Calculated properties

B2Co4GeLa2Si (Amm2, orthorhombic) by DFT (PBEsol) => B0 124 GPa
AlIr2SiSr2 (P4mm, tetragonal), -4.5% biaxial strain in (001), no Poisson relaxation by hybrid DFT (HSE06) (remark: without LO-TO splitting) => maximum zone-center phonon frequency (no LO-TO splitting) 406 1/cm
CsCu3S2 (P-3m1) by DFT (r2SCAN) => lowest q = 0 optical phonon frequency ν_opt (minus sign if imaginary) 62.86 1/cm, Tr(κL)/3 at 300 K 1.418 W/m·K, lattice contribution to the thermal conductivity normal to the c axis at 300 K 1.601 W/m·K, lattice thermal conductivity κL along c at 300 K 1.051 W/m·K, average κL at 300 K (isotopically pure) 1.421 W/m·K
Zr3TiN2 (Amm2) by hybrid DFT (HSE06) (remark: doubtful: it includes the strain energy of another functional's geometry) => formation enthalpy -1.32 eV/atom
ScHfMo4 (F-43m) by PET-MAD-S 1.6 (machine-learned potential) (remark: without LO-TO splitting) => maximum zone-center phonon frequency (no LO-TO splitting) 341 1/cm
Al2Pd (Fm-3m, cubic) by TPSS => theoretical band gap 0.00 eV
AgAlHg2S2Se2 (Cm, monoclinic) by HISS => effective mass of electrons 0.17 m_0
SrCu2Ga (R-3m) by SCAN => formation enthalpy -0.32 eV/atom
Cd2Si2P3As (C2) by r2SCAN+D4 => effective mass of electrons 0.34 m_0
As2BaO8Pt (C2/m, monoclinic) by DFT (r2SCAN) (remark: doubtful) => effective mass of electrons 1.45 m_0
NbNi2 (Immm, orthorhombic), +3.6% biaxial strain in (001), no Poisson relaxation by MS1 => DOS within ~0.2 eV of EF 0.729 states/eV per atom, average band velocity magnitude at EF 3.502 10⁵ m/s, strain energy per atom 45.13 meV/atom, mean in-plane stress σ∥ (positive = tensile) 14.72 GPa
copper, uniaxial strain ∥ [001]: -1% by hybrid DFT (HSE06) => DOS within ~0.2 eV of EF 0.224 states/eV per atom, average band velocity magnitude at EF 14.53 10⁵ m/s
Lu3ScB8 (P6/mmm), +2% biaxial strain in the (11-20) plane by DFT (PBEsol) => volume 11.0 A^3/atom
MgTi2Zn (P4mm, tetragonal) by MACE-MPA-0 (machine-learned potential) (remark: doubtful: it relaxed to a cell whose proportions differ from the given one's by over 8%; without LO-TO splitting) => maximum zone-center phonon frequency (no LO-TO splitting) 240 1/cm
AlInTe3 (R32, rhombohedral) by DFT (PBEsol) => B0 53 GPa
AsBaF (Cmcm, orthorhombic), (001) plane strained biaxially by -1% by hybrid DFT (HSE06) => strain energy per atom 1.480 meV/atom, mean in-plane stress σ∥ (positive = tensile) -1.058 GPa
RbKBaSrI6 (R3) by DFT (r2SCAN) => volume 51.9 A^3/atom
Ni3Rh (I4/mmm, tetragonal) by PET-OMat-S (machine-learned potential) => B0 200 GPa
H4MgNa2 (I4/mmm, tetragonal) by hybrid DFT (HSE06) (remark: without LO-TO splitting) => maximum zone-center phonon frequency (no LO-TO splitting) 1516 1/cm
L12 NiPt3 by DFT (PBEsol) => lowest q = 0 optical phonon frequency ν_opt (minus sign if imaginary) 123.6 1/cm
Al4CdP4Te (R3m, rhombohedral), uniaxial strain ∥ [11-20]: -1% by SevenNet-0 (machine-learned potential) (remark: without LO-TO splitting) => maximum zone-center phonon frequency (no LO-TO splitting) 410 1/cm
Ga3Ge3S2Sb3Se (P31m, trigonal), uniaxial strain ∥ [11-20]: +2% by MACE-MPA-0+D3(BJ) (machine-learned potential) (remark: without LO-TO splitting) => maximum zone-center phonon frequency (no LO-TO splitting) 239 1/cm
AlB2P2Sb (P3m1, trigonal), at the lattice parameters of GaB2P2Sb by DFT (r2SCAN) => mean nearest-neighbor separation 2.124 Å, mean distance d_avg of the 4 nearest atoms from the Al site 2.298 Å
As4GaIn3 (P-43m, cubic), at the lattice parameters of In3GaSb4 by DFT (r2SCAN) => mean nearest-neighbor separation 2.746 Å, mean distance d_avg of the 4 nearest atoms from the As site 2.795 Å